Calculated properties

1. Pb6Se5 (No. 12), Bi_Pb (site 2 of 2), sublattice concentration 1/18: GGA-PBEsol DOS near EF (about ±0.4 eV) 0.270 states/eV per atom
2. IrB3 (No. 187): HSE calculated energy band gap 0.00 eV
3. CuMoO4-III (P-1), (010) surface, 14.5 Å film: BLYP (remark: not the ground state; doubtful: it includes the strain energy of another functional's geometry) surface energy per unit area 0.42 J m-2
4. Ta2Nb4As3P3 (C2), Sb substituting for P (next to 3 Nb and 3 Ta), 1 in 9: HSE (remark: doubtful: it includes the strain energy of another functional's geometry) substitutional energy 2.57 eV
5. SrLaNiO4 (No. 107): r²SCAN DOS near EF (about ±0.2 eV) 0.126 states/eV per atom, near-EF spin polarization 99.67 %, highest spin magnetic moment among all atomic sites 1.013 μ_B
6. Mn5Si3-type Zr5Si3 (No. 193), Nb_Zr (8-fold site), sublattice concentration 1/20: PET-OMat-S (machine-learned potential) substitutional energy 0.10 eV
7. Ba2SnTe3 (No. 15): r2SCAN+SOC (remark: doubtful) electron effective mass m* 0.31 m_0
8. Sr2CaGa2Ge2 (Immm), (010) surface, 6.9 Å film: optB88-vdW (remark: doubtful) DOS near EF (about ±0.2 eV) 0.607 states/eV per atom